Calculated properties

1. NbSb2 (20-1) on top of GaSb (110): r2SCAN+rVV10 shortest distance across the interface 2.67 Å, interfacial dipole energy 0.37 eV
2. Tc3Ni/a-ZrO2 interface: r²SCAN (remark: a learned potential made the glass; this method failed a lab check: effective work function on HfO₂) effective work function 4.263 eV